{"compound": "tetragonal Ruddlesden-Popper Sr₃Hf₂O₇", "method": "G₀W₀@r²SCAN (with r²SCAN's spin-orbit coupling added)", "minimum vertical band gap from one-shot GW with spin-orbit coupling [eV]": 6.19, "calculated energy difference between the lowest direct and fundamental quasiparticle gaps (G₀W₀ including spin–orbit coupling) [eV]": 0.25}